Calculated properties

* isolated neutral Mg–Zn atom pair, lowest electronic state found, relative to the separate atoms: scalar-relativistic PBE0 (remark: not checked against measurements) interaction energy at a separation of 0.2 Å 6882.7 eV, interaction energy at a separation of 0.25 Å 4385.5 eV, interaction energy at a separation of 0.3 Å 2867.7 eV, interaction energy at a separation of 0.35 Å 1940.0 eV, interaction energy at a separation of 0.4 Å 1355.6 eV, interaction energy at a separation of 0.45 Å 972.8 eV
* loss of one H atom from adsorbed CCHCHCHCHO to the Rh(211) surface, leaving CCHCHCHCO* and H*: harmonic transition-state theory on RPBE//rev-vdW-DF2 log10 k<sub>fwd</sub> (s⁻¹) at 200 °C 9.0, log10 k<sub>fwd</sub> (s⁻¹) at 300 °C 9.7, log10 k<sub>fwd</sub> (s⁻¹) at 400 °C 10.3, log10 k<sub>b</sub> (s⁻¹ per site, unit coverages) at 300 °C 6.1